Compound; Symmetry; Theory; Remark; Energy of mixing from Zn2V2O7 and Hg2V2O7 in the C2/m structure [meV/atom]
ZnHg3V4O14; C2; HSE06 hybrid DFT; doubtful: it includes the strain energy of another functional's geometry; 3.520